- RbCoBr3 (P63/mmc): DFT (r2SCAN) density 4.28 g/cc, energy relative to competing phases 9 meV/atom, cohesive energy of the solid 3.10 eV atom⁻¹
- Sr3N2Te (Pnma): DFT (r2SCAN) density 4.63 g/cc, energy relative to competing phases 90 meV/atom, cohesive energy of the solid 3.95 eV atom⁻¹
- orthorhombic GaFeCa$_2$O$_5$ (Ima2): a study of an altermagnet's splitting in HSE06 (with r2SCAN's k-mesh correction) average altermagnetic spin splitting (HSE06) 0.007 eV
- triclinic BaZnSe$_2$O$_6$ (P$\bar{1}$): DFT-PBE volume 22.5 Å^3/atom
- orthorhombic WTa$_4$B$_5$ (Cmcm): DFT-PBE volume 11.2 Å^3/atom
- orthorhombic MnPa$_2$Si$_4$ (Amm2): DFT (r2SCAN) (remark: the magnetic order is undecided) max. atomic moment 2.01 Bohr magnetons, magnetization 0.12 T, Fermi-level spin polarization magnitude 19 %, FM stabilisation energy against the most favourable competing order 2.2 meV per magnetic atom
- NiPdF4 (I41md): r2SCAN+U calculated band-gap energy 1.96 eV
- tetragonal BeCo$_2$SrSi (P4/nmm): DFT (r2SCAN) volume 16.1 Å^3/atom
- orthorhombic InZn$_2$LiSe$_4$ (Pmn2$_1$): DFT (r2SCAN) net magnetization 0.00 μB/atom
- monoclinic MoHgO$_4$ (C2/c): hybrid DFT (HSE06) calculated minimum vertical gap between the valence and conduction bands 3.84 eV
- rhombohedral Sc$_4$Ba$_3$O$_9$ (R$\bar{3}$): DFT (r2SCAN) density 5.30 g/cc, energy relative to competing phases -15 meV/atom, cohesive energy of the solid 6.51 eV atom⁻¹
- rhombohedral TiMnBa$_2$O$_6$ (R$\bar{3}$m): r2SCAN+U calculated band-gap energy 1.92 eV
- tetragonal B$_4$O$_4$F$_4$ (I4/mmm): r2SCAN0 calculated minimum vertical gap between the valence and conduction bands 9.51 eV, density 1.88 g/cc, energy relative to competing phases 23 meV/atom
- cubic Au$_2$MgGd (Fm$\bar{3}$m): r2SCAN+rVV10 bulk elastic modulus 93 GPa
- monoclinic FeNiY$_2$O$_6$ (P2$_1$/c): r2SCAN+U (remark: the magnetic order is undecided) net magnetization 0.00 μB/atom
- monoclinic Cr$_2$ZnF$_6$ (P2$_1$/c): DFT (r2SCAN) calculated band-gap energy 1.57 eV
- K3MoN3 (C2/m): DFT-PBE volume 20.7 Å^3/atom
- triclinic PdCoK$_2$F$_6$ (P$\bar{1}$), double counting: following, kelvin: 600: PBEsol+DMFT at 600 K, paramagnetic DMFT gap in the paramagnetic phase 4.0 eV, largest long-lived local moment of the paramagnet along a single axis from dynamical mean-field theory 2.9 Bohr magnetons, largest equal-time local moment ⟨m_z²⟩^(1/2) from dynamical mean-field theory (DMFT) 2.93 Bohr magnetons
- Ce2PtIn8 (P4/mmm): DFT (r2SCAN) formation enthalpy -0.59 eV atom⁻¹
- orthorhombic BiTlF$_6$ (Amm2): DFT (r2SCAN) shear modulus μ 30 GPa, Young's modulus 83 GPa
- Ra2CdAs2 (Cmc21): r2SCAN+rVV10 density 6.85 g/cc, energy relative to competing phases -48 meV/atom, cohesive energy of the solid 3.19 eV atom⁻¹
- Zn2MoPN5 (Cc): DFT (r2SCAN) net magnetization 0.00 μB/atom
- rhombohedral CdCO$_3$ (R32): DFT (r2SCAN) net magnetization 0.00 μB/atom
- Os2SiB (Pnma): DFT (r2SCAN) formation enthalpy -0.18 eV atom⁻¹
- tetragonal FeCuS$_2$ (P$\bar{4}$2m): DFT (r2SCAN) density 4.00 g/cc, cohesive energy of the solid 4.12 eV atom⁻¹; vs expt.: FeCuS2 (phase not stated): density = 4.2 g/cm³ (tetragonal)
- cubic CdAu (I2$_1$3): DFT (r2SCAN) net magnetization 0.00 μB/atom
- tetragonal PbKIF$_2$ (I4mm): HSE06+D3 net magnetization 0.00 μB/atom
- rhombohedral Mo$_2$Cs$_3$Cl$_9$ (R3m): r2SCAN+U formation enthalpy -1.79 eV atom⁻¹
- rhombohedral WZnPb$_2$O$_6$ (R3): r2SCAN+rVV10 density 9.87 g/cc, cohesive energy of the solid 5.18 eV atom⁻¹
- full-Heusler AlVFe$_2$: DFT (LDA) net magnetization 0.00 μB/atom
- (130)-oriented beta-MoB surface (Cmcm): DFT (r2SCAN) surface formation energy 2.77 J/m²
- monoclinic CaSr$_3$N$_2$I$_2$ (Cm): DFT (r2SCAN) shear modulus μ 28.5 GPa, Young's modulus 71 GPa